DFT results

Within MACE-MPA-0 (machine-learned potential), the (100) surface of Co3Ni2O8 (space group C2/m) (8.9 Å film) is found to have a surface formation energy of 1.05 J m-2. Within SevenNet-l3i5 (machine-learned potential), a (110)-oriented AgAuSn surface (space group No. 216) (11.3 Å film) is found to have a surface formation energy of 0.50 J m-2. The (010) surface of Cr2Ag2SbS6 (space group C2/m) (10.7 Å film) was studied in r2SCAN, where its surface formation energy equals 0.55 J m-2. The (11-20) surface of Ni2AgIn2 (space group P3m1) (4.3 Å film) was studied in HSE06 (remark: doubtful: it includes the strain energy of another functional's geometry), where its surface formation energy equals 1.02 J m-2. Within PET-OMAD-S (machine-learned potential), a (010)-oriented VMo2 surface (space group No. 11) (10.9 Å film) is found to have a surface formation energy of 2.95 J m-2. a (010)-oriented Ca2Ni surface (space group No. 62) (9.9 Å film) was studied in HSE06 (remark: doubtful: it includes the strain energy of another functional's geometry), where its surface formation energy equals 0.70 J m-2. a (110)-oriented LaBrI2 surface (space group No. 11) (11.6 Å film) was studied in r2SCAN, where its surface formation energy equals 0.25 J m-2. a (110)-oriented Ir2Co3 surface (space group No. 139) (7.5 Å film) was studied in LDA (remark: doubtful: it includes the strain energy of another functional's geometry), where its surface formation energy equals 3.60 J m-2. a (100)-oriented Nb2Fe surface (space group No. 139) (7.8 Å film) was studied in HSE06 (remark: doubtful: it includes the strain energy of another functional's geometry), where its surface formation energy equals 2.41 J m-2. Within PBEsol+U, a (100)-oriented ordered Hg0.2Zn0.8Te surface (space group No. 44) (8.7 Å film) (remark: doubtful: it includes the strain energy of another functional's geometry) is found to have a surface formation energy of 0.30 J m-2. a (101)-oriented Au4Al surface (space group No. 87) (11.6 Å film) was studied in BLYP (remark: doubtful: it includes the strain energy of another functional's geometry), where its surface formation energy equals 0.30 J m-2. Within r2SCAN, a (110)-oriented Fr2ScAgCl6 surface (space group No. 225) (14.7 Å film) is found to have a surface formation energy of 0.23 J m-2.